DFT results

1. Ta3NbW2Co2 in Pmm2, No. 25: HSE (remark: doubtful: a missing or small moment may come from starting with too little spin, or none) average volume per atom 15 Å³/atom
2. ScZrBi in P4/nmm, No. 129: WC average volume per atom 24 Å³/atom
3. Mn5Fe4Rh in P4/mmm, No. 123: GGA-PBEsol E_f 0.1 eV per atom
4. Li3SbS3 (lithium thioantimonate(III)) in R-3, No. 148, +1% biaxial strain in the (0001) plane: r²SCAN cell parameter a 7.181 Å, lattice parameter c 19.98 Å, D_calc 2.666 g/cm^3, average nearest-neighbor distance 2.475 Å, shortest S–neighbor distance in the first coordination shell 2.470 Å, distance from sulfur to the furthest atom in its first coordination sphere 2.505 Å
5. In2ScPd3 in P4/mmm, No. 123: M06-SX calculated bandgap energy 0.0 eV
6. C3H20N4O10 in Fmm2, at 4 GPa: rVV10 lowest ω_opt(Γ) (< 0 if imaginary) 60.70 cm^-1
7. WGaP in C2, No. 5: r²SCAN shortest P–neighbor distance in the first coordination shell 2.433 Å, distance from phosphorus to the furthest atom in its first coordination sphere 3.161 Å
8. TiTa2NiSi4 in Pm, No. 6: GAM (remark: doubtful: it includes the strain energy of another functional's geometry) E_f -0.7 eV per atom
9. InGaAl8As4Bi6 in Pm, No. 6, on the lattice of InGaAl8As4Sb6: r²SCAN average nearest-neighbor distance 2.541 Å, average distance from the Bi site to its 4 nearest neighbors 2.677 Å
10. C14H4S12 in P-1, No. 2, -1.2% biaxial strain in the (010) plane: r2SCAN+D3(BJ)-ATM electron effective mass m* 2.44 m_0
11. Mo4GaTe4Se4 in F-43m, No. 216, +1.5% biaxial strain in the (001) plane: TM (remark: doubtful: the smearing may have much effect on the result) total magnetic moment per atom 0.1 μ_B/atom
12. pyrochlore Y2Mo2O7, at 15 GPa: TM electronic DOS in a window of about ±0.4 eV centered on the Fermi energy 0.252 states/eV per atom, spin polarisation of the electronic states near the Fermi level 91.44 %, maximum local spin moment 1.691 Bohr magnetons